1. Lu2SbO2 (I4/mmm, No. 139): DFT-HSE06 wavenumber of the lowest-lying optical phonon at the Brillouin zone centre (negative if imaginary) 57.62 cm⁻¹
2. SnBr2I2 (C2/c, No. 15): rev-vdW-DF2 ΔEf -0.79 eV per atom